According to GGA-PBEsol, GaAlB2P4 in Pm (-1.6% biaxial strain in the (100) plane) has a lowest zone-centre optic mode frequency (negative when imaginary) of 67.31 cm⁻¹.